crystal	symmetry	theory	bulk modulus [GPa]
Ir₂Ru₃Sc₆	Immm	MACE-MPA-0 (machine-learned potential)	129
GaNiO₃	R3̄	PBEsol	222
BaSrIn	F-43m	PBEsol	19
Fe₂MnNi	I4/mmm	MEAM (force field)	157